First-principles data

Calculations on Y₂Ni₃Ru in R-3m, No. 166 with r²SCAN yield an Y 4d projected DOS at the Fermi level (states/eV per Y atom) of 0.42, a Ni 3d projected DOS at the Fermi level (states/eV per Ni atom) of 0.70 and a Ru 4d projected DOS at the Fermi level (states/eV per Ru atom) of 0.92.
With r²SCAN, we obtain for Ca₂YPt₉ in R-3m, No. 166 a Ca 3d projected DOS at the Fermi level (states/eV per Ca atom) of 0.14, an Y 4d projected DOS at the Fermi level (states/eV per Y atom) of 0.38 and a Pt 5d projected DOS at the Fermi level (states/eV per Pt atom) of 0.54.
With r²SCAN, we obtain for Y2Ga3Al2 in Cmcm an Y 4d projected DOS at the Fermi level (states/eV per Y atom) of 0.88, a Ga 4s projected DOS at the Fermi level (states/eV per Ga atom) of 0.076, a Ga 4p projected DOS at the Fermi level (states/eV per Ga atom) of 0.21 and an Al 3p projected DOS at the Fermi level (states/eV per Al atom) of 0.40.
Calculations on La₃Rh₄Al₇ in C2/m, No. 12 with r²SCAN yield a La 5d projected DOS at the Fermi level (states/eV per La atom) of 0.61, a La 4f projected DOS at the Fermi level (states/eV per La atom) of 0.073, a Rh 4d projected DOS at the Fermi level (states/eV per Rh atom) of 0.41 and an Al 3p projected DOS at the Fermi level (states/eV per Al atom) of 0.38.
With r2SCAN+rVV10, we obtain for RuBr₃ (ruthenium tribromide) in P6₃/mcm, No. 193 a Ru 4d projected DOS at the Fermi level (states/eV per Ru atom) of 1.59 and a Br 4p projected DOS at the Fermi level (states/eV per Br atom) of 0.35.
Calculations on SrNiIn2 in Cmcm with r²SCAN yield a Sr 4d projected DOS at the Fermi level (states/eV per Sr atom) of 0.51, a Ni 3d projected DOS at the Fermi level (states/eV per Ni atom) of 0.49, an In 5s projected DOS at the Fermi level (states/eV per In atom) of 0.043 and an In 5p projected DOS at the Fermi level (states/eV per In atom) of 0.51.
With r²SCAN, we obtain for MnNbRhSe₄ in Cm, No. 8 a Mn 3d projected DOS at the Fermi level (states/eV per Mn atom) of 0.13, a Rh 4d projected DOS at the Fermi level (states/eV per Rh atom) of 0.39, a Nb 4d projected DOS at the Fermi level (states/eV per Nb atom) of 0.68 and a Se 4p projected DOS at the Fermi level (states/eV per Se atom) of 0.13.
Calculations on Y₂Ir₁₂Si₇ in P-3, No. 147 with r²SCAN yield an Y 4d projected DOS at the Fermi level (states/eV per Y atom) of 0.21, an Ir 5d projected DOS at the Fermi level (states/eV per Ir atom) of 0.25 and a Si 3p projected DOS at the Fermi level (states/eV per Si atom) of 0.13.
With r²SCAN, we obtain for ScPd₆Cu in Fm-3m, No. 225 a Sc 3d projected DOS at the Fermi level (states/eV per Sc atom) of 0.27, a Pd 4d projected DOS at the Fermi level (states/eV per Pd atom) of 0.80 and a Cu 3d projected DOS at the Fermi level (states/eV per Cu atom) of 0.33.
Calculations on Y₈Se₃S₄ in C2/m, No. 12 with r²SCAN yield an Y 4d projected DOS at the Fermi level (states/eV per Y atom) of 0.66, a Se 4p projected DOS at the Fermi level (states/eV per Se atom) of 0.065 and a S 3p projected DOS at the Fermi level (states/eV per S atom) of 0.056.
Calculations on Ba₂Pd₃ZnGa₄ in P-4m2, No. 115 with r²SCAN yield a Ba 5d projected DOS at the Fermi level (states/eV per Ba atom) of 0.57, a Pd 4d projected DOS at the Fermi level (states/eV per Pd atom) of 0.21, a Zn 3d projected DOS at the Fermi level (states/eV per Zn atom) of 0.014, a Ga 4s projected DOS at the Fermi level (states/eV per Ga atom) of 0.054 and a Ga 4p projected DOS at the Fermi level (states/eV per Ga atom) of 0.71.
Calculations on CoNi₂Ir in Pmm2, No. 25 with r²SCAN yield a Co 3d projected DOS at the Fermi level (states/eV per Co atom) of 1.08, a Ni 3d projected DOS at the Fermi level (states/eV per Ni atom) of 1.00 and an Ir 5d projected DOS at the Fermi level (states/eV per Ir atom) of 0.85.
Calculations on ScTiCo4Al2 in P4/mmm with r²SCAN yield a Sc 3d projected DOS at the Fermi level (states/eV per Sc atom) of 0.20, a Ti 3d projected DOS at the Fermi level (states/eV per Ti atom) of 0.27, a Co 3d projected DOS at the Fermi level (states/eV per Co atom) of 0.21 and an Al 3p projected DOS at the Fermi level (states/eV per Al atom) of 0.18.
Calculations on Eu₅Sn₂As₆ in Pbam, No. 55 with r2SCAN+rVV10 yield a Eu 5d projected DOS at the Fermi level (states/eV per Eu atom) of 0.075, a Eu 4f projected DOS at the Fermi level (states/eV per Eu atom) of 0.35, a Sn 5s projected DOS at the Fermi level (states/eV per Sn atom) of 0.056, a Sn 5p projected DOS at the Fermi level (states/eV per Sn atom) of 0.051, an As 4s projected DOS at the Fermi level (states/eV per As atom) of 0.009 and an As 4p projected DOS at the Fermi level (states/eV per As atom) of 0.066.
Calculations on Pd₅AgSb in P4/mmm, No. 123 with r²SCAN yield a Pd 4d projected DOS at the Fermi level (states/eV per Pd atom) of 0.30, an Ag 4d projected DOS at the Fermi level (states/eV per Ag atom) of 0.14, a Sb 5s projected DOS at the Fermi level (states/eV per Sb atom) of 0.10 and a Sb 5p projected DOS at the Fermi level (states/eV per Sb atom) of 0.46.
With r²SCAN, we obtain for Ca4CuIn12 in Im-3m a Ca 3d projected DOS at the Fermi level (states/eV per Ca atom) of 0.44, a Cu 3d projected DOS at the Fermi level (states/eV per Cu atom) of 0.068, an In 5s projected DOS at the Fermi level (states/eV per In atom) of 0.086 and an In 5p projected DOS at the Fermi level (states/eV per In atom) of 0.36.
Calculations on La₆RhIr₂Pd in R3, No. 146 with r²SCAN yield a La 5d projected DOS at the Fermi level (states/eV per La atom) of 0.69, a La 4f projected DOS at the Fermi level (states/eV per La atom) of 0.074, a Rh 4d projected DOS at the Fermi level (states/eV per Rh atom) of 0.15, an Ir 5d projected DOS at the Fermi level (states/eV per Ir atom) of 0.14 and a Pd 4d projected DOS at the Fermi level (states/eV per Pd atom) of 0.093.
With r²SCAN, we obtain for Sr₄Pd₂Au in Cm, No. 8 a Sr 4d projected DOS at the Fermi level (states/eV per Sr atom) of 0.41, a Pd 4d projected DOS at the Fermi level (states/eV per Pd atom) of 0.061 and an Au 5d projected DOS at the Fermi level (states/eV per Au atom) of 0.023.
With r²SCAN, we obtain for CoRh₄Pt in P4/mmm, No. 123 a Co 3d projected DOS at the Fermi level (states/eV per Co atom) of 0.91, a Rh 4d projected DOS at the Fermi level (states/eV per Rh atom) of 1.52 and a Pt 5d projected DOS at the Fermi level (states/eV per Pt atom) of 1.13.
Calculations on Cu₁₂Zn₅Ga₂ in C2/m, No. 12 with r²SCAN yield a Cu 3d projected DOS at the Fermi level (states/eV per Cu atom) of 0.085, a Zn 3d projected DOS at the Fermi level (states/eV per Zn atom) of 0.006, a Ga 4s projected DOS at the Fermi level (states/eV per Ga atom) of 0.082 and a Ga 4p projected DOS at the Fermi level (states/eV per Ga atom) of 0.39.
Calculations on Rb₂LaNb₂O₇ in Cmcm, No. 63 with r²SCAN yield a La 5d projected DOS at the Fermi level (states/eV per La atom) of 0.040, a La 4f projected DOS at the Fermi level (states/eV per La atom) of 0.066, a Nb 4d projected DOS at the Fermi level (states/eV per Nb atom) of 0.44 and an O 2p projected DOS at the Fermi level (states/eV per O atom) of 0.025.
Calculations on Y₅BiTe₄ in Immm, No. 71 with r2SCAN+rVV10 yield an Y 4d projected DOS at the Fermi level (states/eV per Y atom) of 0.86, a Bi 6s projected DOS at the Fermi level (states/eV per Bi atom) of 0.008, a Bi 6p projected DOS at the Fermi level (states/eV per Bi atom) of 0.11, a Te 5s projected DOS at the Fermi level (states/eV per Te atom) of 0.008 and a Te 5p projected DOS at the Fermi level (states/eV per Te atom) of 0.078.
With r²SCAN, we obtain for CaPtAl₂Si in I4mm, No. 107 a Ca 3d projected DOS at the Fermi level (states/eV per Ca atom) of 0.21, a Pt 5d projected DOS at the Fermi level (states/eV per Pt atom) of 0.17, an Al 3p projected DOS at the Fermi level (states/eV per Al atom) of 0.22 and a Si 3p projected DOS at the Fermi level (states/eV per Si atom) of 0.24.
With r²SCAN, we obtain for YHfP2 in R-3m an Y 4d projected DOS at the Fermi level (states/eV per Y atom) of 0.36, a Hf 5d projected DOS at the Fermi level (states/eV per Hf atom) of 0.70 and a P 3p projected DOS at the Fermi level (states/eV per P atom) of 0.11.
With r²SCAN, we obtain for YScNi₂Al in Imm2, No. 44 an Y 4d projected DOS at the Fermi level (states/eV per Y atom) of 0.52, a Sc 3d projected DOS at the Fermi level (states/eV per Sc atom) of 0.62, a Ni 3d projected DOS at the Fermi level (states/eV per Ni atom) of 0.44 and an Al 3p projected DOS at the Fermi level (states/eV per Al atom) of 0.62.
Calculations on NbVSi₂As₂ in P4mm, No. 99 with r²SCAN yield a Nb 4d projected DOS at the Fermi level (states/eV per Nb atom) of 0.30, a V 3d projected DOS at the Fermi level (states/eV per V atom) of 0.48, a Si 3p projected DOS at the Fermi level (states/eV per Si atom) of 0.033, an As 4s projected DOS at the Fermi level (states/eV per As atom) of 0.019 and an As 4p projected DOS at the Fermi level (states/eV per As atom) of 0.096.
With r²SCAN, we obtain for PdAlO2 in R-3m a Pd 4d projected DOS at the Fermi level (states/eV per Pd atom) of 0.32, an Al 3p projected DOS at the Fermi level (states/eV per Al atom) of 0.002 and an O 2p projected DOS at the Fermi level (states/eV per O atom) of 0.026.
With r²SCAN, we obtain for TiCu₂Zn₃ in P4/mmm, No. 123 a Ti 3d projected DOS at the Fermi level (states/eV per Ti atom) of 0.82, a Cu 3d projected DOS at the Fermi level (states/eV per Cu atom) of 0.069 and a Zn 3d projected DOS at the Fermi level (states/eV per Zn atom) of 0.009.
With r²SCAN, we obtain for HfZrTiNi₂Pd₂As₄ in Pm, No. 6 a Hf 5d projected DOS at the Fermi level (states/eV per Hf atom) of 0.14, a Zr 4d projected DOS at the Fermi level (states/eV per Zr atom) of 0.16, a Ti 3d projected DOS at the Fermi level (states/eV per Ti atom) of 0.35, a Ni 3d projected DOS at the Fermi level (states/eV per Ni atom) of 0.15, a Pd 4d projected DOS at the Fermi level (states/eV per Pd atom) of 0.054 and an As 4s projected DOS at the Fermi level (states/eV per As atom) of 0.004.
Calculations on LiNi₄Al₃ in P4/mmm, No. 123 with r²SCAN yield a Ni 3d projected DOS at the Fermi level (states/eV per Ni atom) of 0.50 and an Al 3p projected DOS at the Fermi level (states/eV per Al atom) of 0.26.
Calculations on La₈Ge₃Te₄S in R-3m, No. 166 with r2SCAN+rVV10 yield a S 3p projected DOS at the Fermi level (states/eV per S atom) of 0.029.
Calculations on Zr6FeRh5 in Cmmm with r²SCAN yield a Zr 4d projected DOS at the Fermi level (states/eV per Zr atom) of 0.72, a Fe 3d projected DOS at the Fermi level (states/eV per Fe atom) of 0.40 and a Rh 4d projected DOS at the Fermi level (states/eV per Rh atom) of 0.63.